Computed values

compound	case	theory	remark	reaction enthalpy at 298 K [eV]
reaction Mo(CH2CHCH2)Cp(CO)2(g) + 18 H2O(g) → Mo(s) + 10 CO2(g) + 23 H2(g)	-	ωB97M(2) with measured sublimation enthalpies	the same calculation in ωB97M-V missed its lab check	5.95
reaction IrH(PF3)4(g) + CH3OH(g) + 7/4 O2(g) → Ir(s) + 4 PF3(g) + CO2(g) + 5/2 H2O(g)	-	CCSD(T) with measured sublimation enthalpies	-	-5.75
reaction 1/2 [RuF5]2(g) + 5/2 H2(g) → Ru(s) + 5 HF(g)	-	ωB97M-V with measured sublimation enthalpies	this method missed its lab check	-4.84
reaction Ta((CH3)3CN)(N(CH3)2)3(g) + 6 Al(CH3CH(CH2)CH3)3(g) → Al3Ta(s) + 3 Al(CH3CH(CH2)CH3)2(N(CH3)2)(g) + (CH3)3CNH2(g) + 5 CH3CH(CH3)CH3(g) + 7 CH3C(CH2)CH3(g)	-	CCSD(T) with measured sublimation enthalpies and rev-vdW-DF2's formation energy of the solid	-	-0.40
reaction Rh(hfac)(CO)2(g) + 1/2 Al(CH3)3(g) → Rh(s) + 1/2 Al(hfac)(CH3)2(g) + 1/2 Hhfac(g) + 1/4 C2H4(g) + 2 CO(g)	Hhfac: hexafluoroacetylacetone (enol), hfac: hexafluoroacetylacetonate	CCSD(T) with measured sublimation enthalpies	-	-0.29
MoF6(g) + 7/2 SiH3N(CH3)2(g) → MoSi2(s) + 3/2 SiF4(g) + 7/2 HN(CH3)2(g) + 7/2 H2(g)	-	CCSD(T) with measured sublimation enthalpies and rev-vdW-DF2's formation energy of the solid	-	-10.05
NbCl5(g) + 13/2 SiH3Cl(g) → NbSi2(s) + 5/4 SiCl4(g) + 13/4 SiH2Cl2(g) + 13/2 H2(g)	-	ωB97M-V with measured sublimation enthalpies and rev-vdW-DF2's formation energy of the solid	this method missed its lab check	-4.06
reaction 2 Co(CO)4(g) + 1/2 Si2Cl6(g) + 3/2 H2(g) → Co2Si(s) + 8 CO(g) + 3 HCl(g)	-	ωB97M(2) with measured sublimation enthalpies and rev-vdW-DF2's formation energy of the solid	the same calculation in ωB97M-V missed its lab check	6.66
the reaction Rh(acac)(CO)2(g) + Al(CH3)3(g) → RhAl(s) + CH3CCC(CH3)O(g) + C2H2(g) + 3 CO(g) + 4 H2(g)	acac: acetylacetonate	ωB97M-V with measured sublimation enthalpies and rev-vdW-DF2's formation energy of the solid	this method missed its lab check	4.43
reaction Ti(N(CH3)2)2Cl2(g) + 5/4 Al(CH3)3(g) → TiAl(s) + 1/4 Al(CH3)Cl2(g) + 2 CH3NCH2(g) + 3/2 CH3Cl(g) + 2 CH4(g)	-	CCSD(T) with measured sublimation enthalpies and rev-vdW-DF2's formation energy of the solid	-	3.53